Calculated properties

crystal, space group, case, theory, remark, result, measured
trigonal Ga₃PAs₂, "P3m1, #156", -, MACE-MPA-0 (machine-learned potential), -, lowest q = 0 optical phonon frequency ν_opt (minus sign if imaginary) 58.57 1/cm, -
tetragonal Al₂CoRu, "P4/mmm, #123", -1.6% biaxial strain in the (001) plane, SevenNet-l3i5 (machine-learned potential), -, lowest q = 0 optical phonon frequency ν_opt (minus sign if imaginary) 141.8 1/cm, -
orthorhombic Hf₂Ba₂O₅S, "Pmmm, #47", -, MACE-MPA-0 (machine-learned potential), -, lowest q = 0 optical phonon frequency ν_opt (minus sign if imaginary) -224.2 1/cm, -
orthorhombic VTiZr₂Si₄, "Pmm2, #25", -, MACE-MPA-0 (machine-learned potential), -, lowest q = 0 optical phonon frequency ν_opt (minus sign if imaginary) 60.33 1/cm, -
CoCuAl2, P2/m, -, PBEsol, -, lowest q = 0 optical phonon frequency ν_opt (minus sign if imaginary) 121.7 1/cm, -
tetragonal Ir₃Ru₃MoTi, "P4mm, #99", -, MACE-MPA-0 (machine-learned potential), -, lowest q = 0 optical phonon frequency ν_opt (minus sign if imaginary) 99.75 1/cm, -
trigonal Al₂Nb₃Hf₃C₄, "P3m1, #156", -, SevenNet-l3i5 (machine-learned potential), -, lowest q = 0 optical phonon frequency ν_opt (minus sign if imaginary) 36.81 1/cm, -
tetragonal InZnLa₆C₂, "P4/mmm, #123", -, SevenNet-0 (machine-learned potential), -, lowest q = 0 optical phonon frequency ν_opt (minus sign if imaginary) -43.07 1/cm, -
ScAlO3, R3c, +3% biaxial strain in the (0001) plane, PBEsol, -, lowest q = 0 optical phonon frequency ν_opt (minus sign if imaginary) 222.8 1/cm; ε_∞ (isotropic average) 4.338; orientationally averaged refractive index in the long-wavelength limit 2.083; birefringence Δn (n_e − n_o) -0.086, -
tetragonal ordered Ge₀.₅Si₂.₅N₄, "I4̄, #82", at 12 GPa, PBEsol, -, lowest q = 0 optical phonon frequency ν_opt (minus sign if imaginary) 212.4 1/cm; ε_∞ (isotropic average) 4.802; orientationally averaged refractive index in the long-wavelength limit 2.191; birefringence Δn (n_e − n_o) -0.002, -
orthorhombic ordered AlAs₀.₅Sb₀.₅, "Pmm2, #25", -, PBEsol, -, lowest q = 0 optical phonon frequency ν_opt (minus sign if imaginary) 48.15 1/cm, -
hexagonal delafossite CuScO₂, -, -2.4% biaxial strain in the (10-10) plane, PBEsol, -, lowest q = 0 optical phonon frequency ν_opt (minus sign if imaginary) 27.57 1/cm, -
hexagonal ordered In₀.₅Ga₀.₅S₀.₅Se₀.₅, "P6̄m2, #187", -1.5% biaxial strain in the (0001) plane, PET-OMAD-S+D3(BJ) (machine-learned potential), -, lowest q = 0 optical phonon frequency ν_opt (minus sign if imaginary) 24.07 1/cm, -
W2TaSi3, Cm, -, PET-OMAD-S (machine-learned potential), -, lowest q = 0 optical phonon frequency ν_opt (minus sign if imaginary) 124.7 1/cm, -
trigonal PtS₂, "P3̄m1, #164", +0.8% uniaxial strain along [1-100], GFN1-xTB (tight binding), -, lowest q = 0 optical phonon frequency ν_opt (minus sign if imaginary) 187.5 1/cm, -
tetragonal AlLiCl₄, "P4̄2c, #112", -, PBEsol, -, lowest q = 0 optical phonon frequency ν_opt (minus sign if imaginary) 44.22 1/cm, -
Te-I, -, -, PBE+D3(BJ), -, lowest q = 0 optical phonon frequency ν_opt (minus sign if imaginary) 82.26 1/cm, -
VCr3N4, Pmmm, -, PET-OMat-S (machine-learned potential), not the ground state, lowest q = 0 optical phonon frequency ν_opt (minus sign if imaginary) -89.07 1/cm, -
rhombohedral ordered Si₀.₅Sn₀.₅, "R3̄m, #166", +1% biaxial strain in the (11-20) plane, GFN1-xTB (tight binding), -, lowest q = 0 optical phonon frequency ν_opt (minus sign if imaginary) 39.18 1/cm, -
orthorhombic CoMgF₄, "Cmmm, #65", -, PBEsol, -, lowest q = 0 optical phonon frequency ν_opt (minus sign if imaginary) 71.49 1/cm, -
ZnO, P42/mnm, -, SevenNet-l3i5 (machine-learned potential), -, lowest q = 0 optical phonon frequency ν_opt (minus sign if imaginary) 48.44 1/cm, -
rhombohedral InTlP₂, "R3m, #160", -1% biaxial strain in the (11-20) plane, MACE-MPA-0+D3(BJ) (machine-learned potential), -, lowest q = 0 optical phonon frequency ν_opt (minus sign if imaginary) 39.06 1/cm, -
orthorhombic MnCrTe₂, "Pnnm, #58", -, PET-OMat-S (machine-learned potential), -, lowest q = 0 optical phonon frequency ν_opt (minus sign if imaginary) 51.92 1/cm, -
beta1-AlCu₃, -, -, MACE-MPA-0 (machine-learned potential), -, lowest q = 0 optical phonon frequency ν_opt (minus sign if imaginary) 151.5 1/cm, -
InGa3N4, P-4m2, -1.2% biaxial strain in the (001) plane, GFN1-xTB (tight binding), -, lowest q = 0 optical phonon frequency ν_opt (minus sign if imaginary) 79.31 1/cm, -
zinc blende GaSb, "F4̄3m, #216", +2% uniaxial strain along [111], MACE-MPA-0 (machine-learned potential), -, lowest q = 0 optical phonon frequency ν_opt (minus sign if imaginary) 194.1 1/cm, -
trigonal ordered Ge₀.₈₇₅Si₀.₁₂₅, "P3m1, #156", -2.25% uniaxial strain along [11-20], LDA, "doubtful: differences from other cells or methods may come from unequal k-meshes, smearings or other settings", lowest q = 0 optical phonon frequency ν_opt (minus sign if imaginary) 51.42 1/cm, -
MgZn3S4, P3m1, -, PBE, doubtful, lowest q = 0 optical phonon frequency ν_opt (minus sign if imaginary) 41.99 1/cm, -
SiGe, P3m1, +2% uniaxial strain along [0001], GFN1-xTB (tight binding), -, lowest q = 0 optical phonon frequency ν_opt (minus sign if imaginary) 56.87 1/cm, -
w-InN, -, +2.25% shear strain between [11-20] and [0001], PBE+D3(BJ), -, lowest q = 0 optical phonon frequency ν_opt (minus sign if imaginary) 78.51 1/cm, -
tetragonal ordered Sn₀.₅Si₀.₅O₂, "I4̄, #82", +0.5% biaxial strain in the (110) plane, PBEsol, -, lowest q = 0 optical phonon frequency ν_opt (minus sign if imaginary) 117.2 1/cm; ε_∞ (isotropic average) 2.623; orientationally averaged refractive index in the long-wavelength limit 1.619, -
CaF2, Fm-3m, -2.4% biaxial strain in the (001) plane, PBEsol, -, lowest q = 0 optical phonon frequency ν_opt (minus sign if imaginary) 272.0 1/cm; ε_∞ (isotropic average) 2.340, unstrained CaF2 (Fm-3m): electronic permittivity 2.04